First-principles data

At the r2SCAN level, Sn_Ir at the (111) CTB in Ir (Fm-3m) (remark: not checked against measurements) shows an E_seg at the site nearest the fault plane, negative for binding of -0.102 eV and a segregation energy at the lowest-energy site near the fault (negative = bound) of -0.111 eV.
According to transition-state theory on optB88-vdW//r2SCAN+rVV10, the reaction MoCp2H2 → MoH(C5H5)2* + H* (MoCp2H2 = bis(cyclopentadienyl)dihydridomolybdenum) at a full inhibitor layer of acetic acid (bound by AcOH → C2H3O2* + ½ H2; 7.4 per nm²) on bare W(110) (1.48 nm² cell, gas at 10 Pa) (remark: not checked against measurements; from a constrained structure, not a true saddle; the inhibitors move aside, over an unknown barrier; with estimated vibrations) has an Arrhenius E_a of the reaction from the adsorbed state at 250 °C of 5.29 eV, a log10 k_fwd (k_fwd in s⁻¹, adsorbed reactant) at 250 °C of -38.7 and a log10 of the reaction probability per surface collision at 250 °C of -51.0.
According to r2SCAN with a full core hole, an O atom (neighbours Zn at 1.91 Å (which has 5 O), Zn at 1.99 Å (4 O), Zn at 2.05 Å (4 O), In at 2.11 Å (5 O)) in amorphous In-Zn oxide (In:Zn = 1:3) (defect-free, quenched sample 4, 1 eV broadening, energy scale calibrated to ZnO's measured peak) (remark: such values missed their lab check; a learned potential made the glass) has an oxygen K-edge XAS onset (0.25 Mb cross-section threshold) of 531.72 eV, a centre of gravity of the oxygen K-edge X-ray absorption spectrum over 528–548 eV of 538.81 eV, a photon energy of the 1st of 3 absorption maxima at the oxygen K edge of 534.3 eV, an O K-edge XAS peak position (peak 2 of 3) of 536.4 eV and a photon energy at the 3rd of 3 O K-edge absorption maxima of 539.6 eV.
According to r2SCAN with HSE06 band edges, the point defect Tiᵢ in ferroelectric orthorhombic HfO₂ (remark: a lower state may be missing) has a ZPL energy for hole capture by the +2 charge state of 3.29 eV, a reorganization energy for hole capture by the q = +2 defect of 1.29 eV, an average vibrational quantum for hole capture by a center of charge +2 of 56 meV, a ΔE_b (classical, nonradiative hole capture, q = +2) of 0.77 eV and a FWHM at room temperature of the luminescence from hole capture by a centre of charge +2 of 0.71 eV.
At the optB88-vdW//rev-vdW-DF2 level, the elementary step *MoO₂Cl₂ + *BH₂ → *MoO₂Cl + *BH₂Cl on the Mo(111) surface (remark: the same calculation in rev-vdW-DF2 missed its lab check; the saddle has no imaginary mode on a rigid slab; the barrier may be too low, as DFT didn't follow the whole path; the saddle is mainly another motion than the bond's breaking) shows a barrier height from the separately adsorbed reactants of 1.61 eV.
At the r2SCAN-D4//ωB97X-D3(BJ) level, the gas-phase dissociative ionization e⁻ + RhCp(CO)(CNMe) → RhCp(CO) + CNMe⁺ + 2 e⁻ (CNMe: methyl isocyanide) (remark: not checked against measurements; a ground state's spin is unsure) shows a thermodynamic threshold energy at 0 K of 13.66 eV.
At the LDA level, wurtzite ZnO with 33.3% Mg on the cation sublattice (film orientation (0001), biaxial strain -3%, one Zn₃₂Mg₁₆O₄₈ SQS, switching path: uniform, via layered hexagonal) (remark: not checked against measurements) shows an energy offset of the reversed-polarization state from the starting state, without dopant migration of -0.1 meV per formula unit.
According to rev-vdW-DF2, Zn(iPr-amd) adsorbed on Cu(111) (iPr-amd: N,N'-diisopropylacetamidinate) has a net Bader charge of the adsorbate of 0.16 e, a ΔΦ (after minus before adsorption) at one adsorbate per 1.41 nm² of -0.85 eV and a highest harmonic vibrational frequency of the adsorbate of 3054 1/cm.
At the rev-vdW-DF2 level, the reaction Ru(Me-amd)2(CO)2* → Ru(CH3NC(CH3)NCH2)(Me-amd)(CO)2* + H* on Ru(0001) precovered with 5.0 O per nm² (1.59 nm² cell, Me-amd: N,N'-dimethylacetamidinate) (remark: this method missed its lab check on clean surfaces' barriers) shows an energy barrier for the surface reaction from the adsorbed initial state of 0.72 eV, a transition-state energy relative to the gas-phase reactant of -2.30 eV and a ΔE_TS relative to the clean surface (gas-phase reference for both) of 0.69 eV.
At the r2SCAN + T-matrix and Boltzmann transport level, Fe on C's site in 4H-SiC (P63mc) (4H polytype, quasi-cubic (k) C site, charge +2, 2 unpaired electrons, Fe relaxed off the site, no free-carrier scattering, averaged over directions) (remark: this method missed its lab check on dopants that give free carriers; the defect's scattering is probably a little low; leaves out scattering by the defect's spin or reorientation; may not be converged in the phonon mesh) shows a concentration of defects at which the phonon thermal conductivity at room temperature falls by 10% of 1.8e+18 cm⁻³ and a concentration of defects at which the phonon thermal conductivity at room temperature falls by 50% of 3.9e+19 cm⁻³.
At the rev-vdW-DF2 level, B adsorbed on Ta(110) (1.6 B atoms per nm², energetically preferred site) shows a signed vertical distance of B above the clean slab's top atoms of 0.81 Å, a distance between B and the closest Ta atom of 2.14 Å and a QTAIM charge of B of -1.11 e.
At the RPBE//rev-vdW-DF2 level, CH* on Co/Si-terminated CoSi(100) with Si* preadsorbed at 12.8 nm⁻² (lateral cell area: 1.17 nm²) (remark: the same calculation in rev-vdW-DF2 missed its lab check on clean surfaces) shows an energy of formation from CH₄(g) and H₂(g) of 1.83 eV and an adsorption energy difference from the bare surface (positive if weaker) of 0.12 eV.
At the r2SCAN on r2SCAN+rVV10 geometries level, the reaction Si-O + NH3 → Si-NH2 + H-O of one molecule with one Si-O bond in MgSiO₃ (amorphous) (one representative site, d(Si–O) = 1.63 Å, ∠Si–O–Si = 125°, attacked Si bound to 4 O, leaving O to 2 Si) (remark: barely checked against measurements; a learned potential made the glass; other bonds change too; probably about 0.2 eV too low, to judge by coupled cluster on molecules; the search is unsure in glasses with a metal) shows a saddle-point energy (isolated molecule + pristine glass taken as zero) of 3.03 eV.
At the B2GP-PLYP-D3(BJ)//ωB97X-D3(BJ) level, dissociative electron attachment to gas-phase S(OH)₂ forming OH⁻ and S(OH) (remark: not checked against measurements) shows a thermodynamic threshold energy at 0 K of 1.30 eV.
At the r2SCAN level, the point defect Hᵢ in AlN (charge +1, C3v symmetry, local vibrational mode: the only one, mainly a stretch of N-H) shows a v = 0 → 1 transition wavenumber in this mode's one-dimensional anharmonic potential of 3449 1/cm, a first-overtone band position including anharmonicity of 6792 1/cm, an anharmonic fundamental frequency with H replaced by D of 2530 1/cm, a hydrogen-to-deuterium ratio of anharmonic vibrational wavenumbers of 1.363 and an anharmonic frequency shift relative to the harmonic value of -3.2 %.
According to RPBE//rev-vdW-DF2, AlHCl₂/Al₃Ti(110) (Al-terminated) (remark: the same calculation in rev-vdW-DF2 missed its lab check) has a ΔE_ads (negative for stable adsorption) of -1.27 eV and a formation energy w.r.t. Al(s) + HCl(g) + H₂(g) of -2.89 eV.